Calculated properties

monoclinic Cd2Ir2Al3Sn in Cm, #8 was studied in SOGGA, where its volume equals 17.7 Å³/atom.
GaVO4 in P2/c was studied in DFT (PBEsol), where its volume equals 9.6 Å³/atom.
Within r2SCAN meta-GGA, FeCo4Al5 in P4/mmm is found to have a volume of 11.3 Å³/atom.
Within r2SCAN meta-GGA, orthorhombic Hf4Zr2GaSb2 in Amm2, #38 is found to have a volume of 21.4 Å³/atom.
Within MACE-MPA-0 (machine-learned potential), rhombohedral BaSrScBiO6 in R3, #146 is found to have a volume of 14.8 Å³/atom.
Sc12Ga2AlZn in Imm2 was studied in DFT (PBEsol), where its volume equals 20.5 Å³/atom.
Within DFT (PBEsol), monoclinic Sc4OsCl4 in C2/c, #15 is found to have a volume of 21.2 Å³/atom.
Within PET-OMat-S (machine-learned potential), Hf8Co4CuRh3 in I4/mmm is found to have a volume of 16.5 Å³/atom.